Calculated properties

Formula & Space group & Theory & Remark & ΔE$_{f}$ [eV atom⁻¹] \\
\hline
K5CuSb2 & R-3m & PET-OMat-S+D3(BJ) (machine-learned potential) & - & -0.36 \\
ZnPt$_{2}$LaSi$_{2}$ & P-3m1, no. 164 & HSE06 & doubtful: it includes the strain energy of another functional's geometry & -0.95 \\
LaSc2LuO6 & P3m1 & r2SCAN & - & -3.65 \\
Pt$_{3}$Sc$_{2}$Ca & P4/mmm, no. 123 & PBEsol & - & -1.11 \\
AgCd$_{2}$BaGe & I4mm, no. 107 & BEEF-vdW & doubtful: it includes the strain energy of another functional's geometry & -0.32 \\
GeCu3 & P63/mmc & HSE06 & - & -0.03 \\
Ba4Zn & I4/m & optB88-vdW & - & -0.15 \\
MgCu4S3Te2 & R3m & LDA & - & -0.27 \\
ZnNaCsO$_{2}$ & C2/c, no. 15 & r2SCAN+D3(BJ)-ATM & - & -1.54 \\
Pt$_{3}$Rh$_{2}$La & Cmmm, no. 65 & r2SCAN & - & -0.68 \\
ordered Cd$_{0.2}$Zn$_{0.8}$O & I-4m2, no. 119 & HSE06 & - & -1.41 \\
BiIn$_{2}$Al$_{2}$AsSb$_{2}$ & Fmm2, no. 42 & LDA & - & -0.10 \\